Q: What does PET-OMAD-S (machine-learned potential) give for $\mathrm{Hg_{Zn}}$ in Ni$_6$Zn$_2$N [P4/mmm, #123] (1 in every 8 substituted)?
A: The substitution energy is 1.0 eV.

Task: estimate the r²SCAN result for $\mathrm{Zn_{Ge}}$ in Sr$_3$Ga$_2$GeSi [C2, #5] (1 in every 5 substituted).
Answer: substitution energy 1.3 eV

Task: estimate the vdW-DF-C09 result for Al substituting for In in Cu2InGaTe4 [I-42m] (1 in 4).
Answer: substitution energy -0.4 eV

Task: estimate the r²SCAN result for N substituting for B in Hf4BC3 [Pm-3m] (1 in 4).
Answer: substitution energy -4.0 eV

Task: estimate the vdW-DF-cx result for $\mathrm{Lu_{Sc}}$ in YScIn$_2$N$_4$ [C2/m, #12] (1 in every 4 substituted) (remark: doubtful: it includes the strain energy of another functional's geometry).
Answer: substitution energy 0.1 eV

Q: What does SevenNet-l3i5 (machine-learned potential) give for $\mathrm{Au_{Pt}}$ (next to 5 Ag and 3 Pt) in Sr$_2$Pt$_5$Ag$_5$ [Pmmm, #47] (1 in every 10 substituted)?
A: The substitution energy is 0.1 eV.

Task: estimate the vdW-DF result for $\mathrm{Lu_{Nb}}$ (next to 5 Au and 9 Nb) in Nb$_3$Au$_2$ [I4/mmm, #139] (1 in every 15 substituted) (remark: doubtful: it includes the strain energy of another functional's geometry).
Answer: substitution energy -0.4 eV

Task: estimate the r²SCAN result for Sb substituting for Ge in FeGe2 [I4/mcm] (1 in 16).
Answer: substitution energy 0.5 eV

Task: estimate the r²SCAN result for $\mathrm{In_{Pb}}$ in SbPbF$_7$ [P-1, #2] (1 in every 4 substituted) (remark: doubtful: it includes the strain energy of another functional's geometry).
Answer: substitution energy 1.6 eV

Q: What does PBEsol give for $\mathrm{In_{Ir}}$ in RuIrNi$_2$Al$_4$ [R-3m, #166] (1 in every 4 substituted)?
A: The substitution energy is 3.4 eV.

Q: What does r²SCAN give for $\mathrm{Cd_{Ag}}$ in CrAg$_3$Se$_4$ [P-43m, #215] (1 in every 12 substituted)?
A: The substitution energy is -1.3 eV.

Q: What does LDA give for $\mathrm{Sb_{Sn}}$ in ordered Mg$_{0.5}$Cd$_{1.5}$SnO$_4$ [Imm2, #44] (1 in every 4 substituted) (remark: doubtful: it includes the strain energy of another functional's geometry)?
A: The substitution energy is 1.3 eV.

Task: estimate the PBEsol result for Y substituting for Zr in Zr2ZnGa3 [R-3m] (1 in 8).
Answer: substitution energy 0.1 eV

Q: What does PBEsol give for Bi substituting for Te (next to 5 Pb and 1 Sn) in Pb6SnTe7 [R-3] (1 in 14) (remark: doubtful)?
A: The substitution energy is 1.2 eV.

Q: What does N12 give for $\mathrm{Te_{Cl}}$ in Rb$_2$KRhCl$_6$ [P-3m1, #164] (1 in every 18 substituted) (remark: doubtful: it includes the strain energy of another functional's geometry)?
A: The substitution energy is 2.5 eV.

Task: estimate the LDA result for $\mathrm{Ni_{Co}}$ in NpCo$_2$ [Fd-3m, #227] (1 in every 16 substituted) (remark: doubtful: it includes the strain energy of another functional's geometry).
Answer: substitution energy 0.1 eV

Task: estimate the MS-PBEl result for $\mathrm{Pd_{Au}}$ (next to 10 Au and 2 Cr) in CrAu$_8$ [I4/mmm, #139] (1 in every 24 substituted) (remark: doubtful: it includes the strain energy of another functional's geometry).
Answer: substitution energy -0.4 eV

Q: What does r²SCAN+D3(BJ) give for $\mathrm{Si_{As}}$ in AsP [P2$_1$/m, #11] (1 in every 16 substituted) (remark: doubtful: it includes the strain energy of another functional's geometry)?
A: The substitution energy is 0.4 eV.

Q: What does r²SCAN give for Sb substituting for Mg in MgCd2HgS4 [Pm] (1 in 4)?
A: The substitution energy is 4.6 eV.

Task: estimate the HSE06 result for Au substituting for Cu (next to 3 Ca and 6 Mg) in CaMgCu [P31m] (1 in 18).
Answer: substitution energy -1.5 eV

Q: What does HSE06 give for Ba substituting for Sr (9-fold site) in Sr4Nb3O10 [I4/mmm] (1 in 8)?
A: The substitution energy is 0.2 eV.

Task: estimate the GAM result for Ti substituting for Fe in hcp Fe [P63/mmc] (1 in 36) (remark: doubtful: it includes the strain energy of another functional's geometry).
Answer: substitution energy -6.4 eV

Task: estimate the LDA result for Cd substituting for Zn in CuZnAs [F-43m] (1 in 8) (remark: doubtful: it includes the strain energy of another functional's geometry).
Answer: substitution energy 0.3 eV

Task: estimate the r²SCAN result for $\mathrm{Cd_{Mg}}$ (site 2 of 5) in Mg$_{14}$InSn [P4/mmm, #123] (1 in every 28 substituted).
Answer: substitution energy -0.3 eV